crystal; symmetry; system; method; remark; result
α-quartz SiO2; P3221; Al on Si's site next to As on Si's site, charge +1, spin 1/2, about C1 symmetry, nucleus: Al with 4 O at 1.68 to 1.81 Å, part of the defect, 1.81 Å from the atom with the most spin; PBEsol on HSE06 geometries; "HSE06, which gave the structure, may spread the hole too far; the sign means little, as η is near 1"; quadrupole coupling eQVzz/h of ²⁷Al -9.82 MHz
AlN; -; Al on the N site (Al_{N}), charge +3, spin 1/2, about C1 symmetry, nucleus: Al with 4 N at 1.84 to 1.90 Å, 4.57 Å from the atom with the most spin; r2SCAN on HSE06 geometries; this charge is never the stable one; "quadrupole coupling eQVzz/h of ²⁷Al -5.24 MHz; net spin on the atom (in its Voronoi cell) 0.008 electrons"
corundum (Al₂O₃); -; Fe substitutional on Al (Fe_{Al}), charge -1, spin 2, about C1 symmetry, nucleus: Al with 6 O at 1.86 to 1.99 Å, 3.44 Å from the atom with the most spin; HSE; -; "quadrupole coupling eQVzz/h of ²⁷Al -5.04 MHz; field-gradient asymmetry η 0.32; net spin on the atom (in its Voronoi cell) 0.002 electrons; net s spin on the atom (in its PAW sphere) 0.001 electrons; net p spin on the atom (in its PAW sphere) 0.001 electrons; net d spin on the atom (in its PAW sphere) 0.001 electrons"
4H-SiC; -; Al substitutional on Si next to a C-site vacancy (Al_{Si}–V_{C}), 4H polytype, charge 0, spin 1/2, on the hexagonal site of C and the quasi-cubic site of Si, about Cs symmetry, nucleus: Al with 3 C at 1.96 to 1.97 Å, part of the defect, 3.11 Å from the atom with the most spin; HSE; -; "quadrupole coupling eQVzz/h of ²⁷Al 22.0 MHz; field-gradient asymmetry η 0.11; net spin on the atom (in its Voronoi cell) 0.024 electrons; net s spin on the atom (in its PAW sphere) -0.002 electrons; net p spin on the atom (in its PAW sphere) -0.003 electrons; net d spin on the atom (in its PAW sphere) 0.005 electrons"
Si; -; substitutional Al next to substitutional N (Al_{Si}–N_{Si}), charge -1, spin 1/2, about Cs symmetry, nucleus: Al with 1 N at 1.95 Å and 3 Si at 2.45 to 2.50 Å, part of the defect, 3.67 Å from the atom with the most spin; r2SCAN on HSE06 geometries; -; "quadrupole coupling eQVzz/h of ²⁷Al -3.04 MHz; net spin on the atom (in its Voronoi cell) 0.010 electrons"
Si₂N₂O; Cmc2₁, No. 36; Al substitutional on Si (Al_{Si}), charge +1, spin 1, about C1 symmetry, nucleus: Al with 1 O at 1.67 Å and 3 N at 1.79 to 1.90 Å, part of the defect, 1.88 Å from the atom with the most spin; PBEsol on HSE06 geometries; the sign means little, as η is near 1; quadrupole coupling eQVzz/h of ²⁷Al -9.62 MHz
HfZrO₄; Pc, No. 7; Al substitutional on Hf next to an O-site vacancy (Al_{Hf}–V_{O}), polar orthorhombic phase, Hf and Zr in alternate (001) planes, charge 0, spin 1/2, on the O site with 2 Hf and 2 Zr at a mean 2.19 Å, about C1 symmetry, nucleus: Al with 6 O at 1.90 to 2.14 Å, part of the defect, 3.79 Å from the atom with the most spin; DD-PBE0 on HSE06 geometries; -; "quadrupole coupling eQVzz/h of ²⁷Al -4.28 MHz; net spin on the atom (in its Voronoi cell) 0.002 electrons"